At the PET-OMAD-S (machine-learned potential) level, MgTl$_2$P$_2$ (P6$_3$/mmc, #194) shows a Voigt–Reuss–Hill shear modulus of 18.75 GPa, a polycrystalline Young's modulus (Hill) of 49.87 GPa, an elastic constant C$_{11}$ of 81.81 GPa, an elastic constant C$_{12}$ of 31.53 GPa, an elastic constant C$_{13}$ of 29.48 GPa and an elastic constant C$_{33}$ of 94.86 GPa.
According to GGA-PBEsol, Mn3Fe7Pt2Pd2 (P4mm) (remark: not the ground state; doubtful: the cells may be in different spin or electronic states, so their differences needn't come from the stated change) has an a of 2.650 angstrom, a c-axis length of 25.12 angstrom, a density of 10.90 g/cm3 and a ⟨d$_{NN}$⟩ of 2.566 angstrom.
According to GGA-PBEsol, Ba$_4$AsTe$_2$I (I4/mmm, #139) has an E$_{form}$ of -1.63 eV atom⁻¹.
According to r²SCAN, ferric sulfide (Fe$_2$S$_3$) (R$\bar{3}$c, #167) has a volume per atom of 13.7 Å3/atom.
At the HISS level, Sn$_4$C$_2$TeSe (P$\bar{6}$m2, #187) (under an applied pressure of 9 GPa) (remark: doubtful) shows a DOS near E$_F$ (about ±0.2 eV) of 0.249 states/eV per atom.
According to r²SCAN, AgCuBrI (P3m1) has a m$_h$* (harmonic average over directions) of 0.603 m0.
According to GGA-PBEsol, V$_2$GaS$_4$ (I4$_1$/amd, #141) (uniaxially strained by +1% along [110]) has a net magnetization of 0.00 μ_B/atom.
According to GGA-PBEsol, SrPbLa2CoTe2O12 (R3, rhombohedral) (on the lattice of BaSrLa2CoTe2O12) has a largest on-site spin moment of 2.505 μ_B.
At the r²SCAN level, Cu2HgSnTe4 (Fmm2) shows an a of 8.840 angstrom, a lattice parameter b of 8.867 angstrom, a c-axis length of 12.38 angstrom, a density of 6.551 g/cm3 and a ⟨d$_{NN}$⟩ of 2.644 angstrom. Experimentally, Cu2HgSnTe4 (tetragonal, I-42m) has a density of 6.81 g/cm³ (calculated from lattice parameters, X-ray diffraction).
At the r2SCAN+D3(BJ) level, HfZr$_2$S$_2$Te$_4$ (Cm, #8) (biaxially strained by -2.4% in the (001) plane) shows a DOS near E$_F$ (about ±0.2 eV) of 0.215 states/eV per atom, an E$_{strain}$ of 11.02 meV/atom and an average in-plane normal stress (+ tensile, − compressive) of -2.542 GPa.
At the GGA-PBEsol level, V$_3$As$_2$ (P4/m, #83) (biaxially strained by -1.5% in the (110) plane) shows a net magnetization of 0.13 μ_B/atom.
At the LDA level, Cd$_2$Sn$_2$PSb$_3$ (C2, #5) (biaxially strained by +2.4% in the (001) plane) shows a calculated E$_g$ of 0.00 eV.
At the r²SCAN level, RuIrNi3Al5 (P4mm) (+3% biaxial strain in the (001) plane, other dimensions held) shows a ⟨d$_{NN}$⟩ of 2.558 angstrom, a shortest center-to-vertex distance in the Ni coordination polyhedron of 2.533 angstrom and a maximum first-shell Ni–neighbour separation r$_{max}$ of 3.030 angstrom.
At the GGA-PBEsol level, SiSn (F-43m) (+0.75% biaxial strain in the (111) plane) shows a calculated direct gap E$_g$,dir of 0.462 eV.
At the GGA-PBEsol level, Sc$_3$Ag$_3$VTe$_8$ (R$\bar{3}$m, #166) (under an applied pressure of 1.5 GPa) shows a volume per atom of 25.6 Å3/atom.
At the HSE06 level, bismuth sodium titanate (NaBiTi$_2$O$_6$) (P4mm, #99) shows a B$_0$ of 67 GPa.